With G0W0@ωB97X-D3(BJ)//ωB97X-D3(BJ), we obtain for gaseous HBr (name: hydrogen bromide) (remark: not checked against measurements) an E_B of occupied level 3 (numbered from the HOMO, degenerate levels grouped) of 25.7 eV.